| Compound | System | Theory | Remark | Ta Bader charge (ground state) [e] | Bader charge on core-ionised Ta, counting the hole's positive charge [e] |
|---|---|---|---|---|---|
| clean (100) facet of the cubic polymorph of TaN (distorted structure) | surface Ta atom (bonded to 5 N, and to O of the adsorbate; 0.6 Å below the adsorbate-free surface's top heavy atom) beside intact adsorbed iPrOH, at a coverage of 0.65/nm² | r²SCAN on r²SCAN+rVV10 geometries | the thin slab distorts; the surface is metastable, as it has a lower form | 1.85 | 1.34 |